Simulation summary

crystal, space group, case, functional, remark, energy difference ΔE with respect to the I-42m ordered configuration [meV per atom]
LiNaAl2Se4, Amm2, -, M06-SX, doubtful: it includes the strain energy of another functional's geometry, 6.772
In4PAsSb2, Aem2, -, SCAN, doubtful: it includes the strain energy of another functional's geometry, -15.17
AgZn2GaO4, Aem2, -, r2SCAN+rVV10, doubtful: it includes the strain energy of another functional's geometry, 36.78
FrRb2TaTe4, P-42m, "P222 ordering, 67% unlike pairs", HSE06, -, 6.330
MgCdHg2Se4, Pmm2, -, MACE-MPA-0 (machine-learned potential), -, -0.926
Ag2CdSnSe4, Aem2, -, HSE06, doubtful: it includes the strain energy of another functional's geometry, 86.24
Hg3ZnTe4, Pc, -, PBEsol, -, 4.168
Cu2TlAlSe4, C2, -, MACE-MPA-0 (machine-learned potential), -, -2.081
Hg2SeTe, C2, -, SCAN+rVV10, doubtful: it includes the strain energy of another functional's geometry, 0.931
Mg2AgAlS4, I-4, -, TPSS, doubtful: it includes the strain energy of another functional's geometry, 14.31
Cu2CdHfSe4, Aem2, -, PBEsol, -, 67.24
Cu2HgSnTe4, Ama2, -, r²SCAN, -, 12.40
LiCuAg2Cl4, Pmm2, -, HSE06, -, 0.000
Na2InGaTe4, Amm2, -, PBEsol, -, 6.037
Cd2SnGeAs4, C2, -, vdW-DF-cx, doubtful: it includes the strain energy of another functional's geometry, -33.55
MgHg2ZnSe4, C2, -, N12, doubtful: it includes the strain energy of another functional's geometry, -2.959
Cu2ZnSiTe4, P1, -, HSE06, doubtful: it includes the strain energy of another functional's geometry, 6.076
Cu2MgCl4, Aem2, -, GFN1-xTB (tight binding), -, 21.02
ZnIn2SnSb4, Pmm2, -, BLYP, doubtful: it includes the strain energy of another functional's geometry, 13.02
Sr4Ru2CoNiSi4, C2, -, optPBE-vdW, doubtful: it includes the strain energy of another functional's geometry, 5.768
Cu2CrSe4, C2, -, SevenNet-0 (machine-learned potential), doubtful: it includes the strain energy of another functional's geometry, 69.98
Cu2GaMnSe4, Aem2, -, r²SCAN, not the ground state; doubtful: it includes the strain energy of another functional's geometry, 5.098
MgCu2TiTe4, Amm2, -, PBEsol, -, 49.85
Mg2CuScS4, Amm2, -, r²SCAN, -, 55.80